free pair of neutral aluminum and lanthanum atoms, lowest electronic state found, classical scattering by the repulsive part of the potential, Al striking La at rest, by laboratory energy by scalar-relativistic r²SCAN (remark: not checked against measurements) → nuclear stopping cross-section ε_n at an incident energy of 119 eV 146 eV Å², nuclear stopping cross-section ε_n at an incident energy of 358 eV 243 eV Å², nuclear stopping cross-section ε_n at an incident energy of 1194 eV 399 eV Å², nuclear stopping cross-section ε_n at an incident energy of 3583 eV 568 eV Å²
free pair of neutral zirconium and antimony atoms, lowest electronic state found, classical scattering by the repulsive part of the potential, Sb striking Zr at rest, by laboratory energy by scalar-relativistic r²SCAN (remark: not checked against measurements) → nuclear stopping cross-section ε_n at an incident energy of 233 eV 628 eV Å², nuclear stopping cross-section ε_n at an incident energy of 700 eV 1170 eV Å², nuclear stopping cross-section ε_n at an incident energy of 2335 eV 2140 eV Å², nuclear stopping cross-section ε_n at an incident energy of 7004 eV 3450 eV Å²
free pair of neutral potassium and tellurium atoms, lowest electronic state found, classical scattering by the repulsive part of the potential, K striking Te at rest, by laboratory energy by scalar-relativistic r²SCAN (remark: not checked against measurements) → nuclear stopping cross-section ε_n at an incident energy of 131 eV 231 eV Å², nuclear stopping cross-section ε_n at an incident energy of 392 eV 406 eV Å², nuclear stopping cross-section ε_n at an incident energy of 1306 eV 676 eV Å², nuclear stopping cross-section ε_n at an incident energy of 3919 eV 994 eV Å²
free pair of neutral vanadium and gallium atoms, lowest electronic state found, classical scattering by the repulsive part of the potential, V striking Ga at rest, by laboratory energy by scalar-relativistic r²SCAN (remark: not checked against measurements) → nuclear stopping cross-section ε_n at an incident energy of 173 eV 302 eV Å², nuclear stopping cross-section ε_n at an incident energy of 519 eV 544 eV Å², nuclear stopping cross-section ε_n at an incident energy of 1731 eV 923 eV Å², nuclear stopping cross-section ε_n at an incident energy of 5192 eV 1430 eV Å²
free pair of neutral ruthenium and iodine atoms, lowest electronic state found, classical scattering by the repulsive part of the potential, Ru striking I at rest, by laboratory energy by scalar-relativistic r²SCAN (remark: not checked against measurements) → nuclear stopping cross-section ε_n at an incident energy of 180 eV 482 eV Å², nuclear stopping cross-section ε_n at an incident energy of 539 eV 938 eV Å², nuclear stopping cross-section ε_n at an incident energy of 1796 eV 1740 eV Å², nuclear stopping cross-section ε_n at an incident energy of 5389 eV 2840 eV Å²
an isolated pair of neutral Si and Mn atoms, lowest electronic state found, classical scattering by the repulsive part of the potential, Si striking Mn at rest, by laboratory energy by scalar-relativistic r²SCAN (remark: not checked against measurements) → nuclear stopping cross-section ε_n at an incident energy of 151 eV 201 eV Å², nuclear stopping cross-section ε_n at an incident energy of 453 eV 360 eV Å², nuclear stopping cross-section ε_n at an incident energy of 1511 eV 564 eV Å², nuclear stopping cross-section ε_n at an incident energy of 4534 eV 765 eV Å²
free pair of neutral antimony and tungsten atoms, lowest electronic state found, classical scattering by the repulsive part of the potential, Sb striking W at rest, by laboratory energy by scalar-relativistic r²SCAN (remark: not checked against measurements) → nuclear stopping cross-section ε_n at an incident energy of 166 eV 453 eV Å², nuclear stopping cross-section ε_n at an incident energy of 499 eV 874 eV Å², nuclear stopping cross-section ε_n at an incident energy of 1662 eV 1660 eV Å², nuclear stopping cross-section ε_n at an incident energy of 4987 eV 2820 eV Å²
free pair of neutral cesium and bismuth atoms, lowest electronic state found, classical scattering by the repulsive part of the potential, Bi striking Cs at rest, by laboratory energy by scalar-relativistic r²SCAN (remark: not checked against measurements) → nuclear stopping cross-section ε_n at an incident energy of 257 eV 820 eV Å², nuclear stopping cross-section ε_n at an incident energy of 772 eV 1550 eV Å², nuclear stopping cross-section ε_n at an incident energy of 2572 eV 2960 eV Å², nuclear stopping cross-section ε_n at an incident energy of 7717 eV 4900 eV Å²